When V₃PdN (#166) is calculated with r2SCAN, the a is 5.534 Å and the length of lattice vector c is 6.780 Å.
We ran HSE06 on Sc₂Ir₆B (#225) (remark: doubtful: it includes the strain energy of another functional's geometry) and found that its formation energy from the elements is -0.91 eV atom⁻¹.
When Ti6Ga2Se (Fm-3m) is calculated with TM, the average volume per atom is 17.4 A^3/atom.
We ran rVV10 on the neutral point defect V(Al) (10-fold site) in AgGa₄Al₃ (#2) (supercell size: 32 atoms, reference: pure elements) (remark: doubtful: it includes the strain energy of another functional's geometry) and found that its defect formation enthalpy ΔHf is -0.22 eV.
We ran SOGGA11 on Pt2B (P63/mmc) and found that its DOS within ~0.4 eV of EF is 0.492 states/eV per atom.
We ran r2SCAN on a (100) slab of LaTiPt₂Zn (#119) (4.0 Å thick layer) and found that its E_vac − EF is 3.70 eV.
We ran r2SCAN on the point defect B(Al) in B2 cobalt monoaluminide (x_B = 12.5%) and found that its a is 2.783 Å, its doped-site bond distance d_avg, averaged over the 8 nearest neighbours is 2.318 Å and its change in cell volume per atom is -4.263 %.
We ran optB86b-vdW on the (010) surface of SnSiGe2 (Pmc21) (14.2 Å film, hydrogen-capped) and found that its calculated energy band gap is 0.26 eV.
When Mn₃Pt₂Ni₅ (#47) is calculated with HSE03, the magnetic moment per atom is 1.74 μB/atom.
When a neutral Nb vacancy in CsBiNb2O7 (Pmc21) (44-atom cell) is calculated with HSE06 (remark: doubtful: the cell isn't fully relaxed), the cell spin magnetic moment is 3 Bohr magnetons and the largest local spin magnetic moment μ_spin is 0.670 Bohr magnetons.
When CoGa2 (Fm-3m) is calculated with BEEF-vdW, the DOS within ~0.4 eV of EF is 0.656 states/eV per atom.
We ran optB88-vdW on the point defect Sb(Sn) in SnGe₃Se₃Te (#160) (1 in every 4 substituted) and found that its calculated width of the largest electronic gap close to EF is 0.232 eV and its calculated energy gap between occupied and unoccupied states is 0.000 eV.